First-principles data

Compound & System & Theory & ⁶⁹Ga quadrupole coupling constant [MHz] & ∫(ρ↑ − ρ↓) dV over the atom's Voronoi cell [electrons] \\
\hline
wurtzite GaN & defect pair of Li incorporated on the Ga sublattice and Si incorporated on the Ga sublattice, charge +1, spin 1, about C1 symmetry, nucleus: Ga with 4 N at 1.92 to 1.98 Å, 1.94 Å from the atom with the most spin & DD-PBE0 on HSE06 geometries & -14.7 & -0.005 \\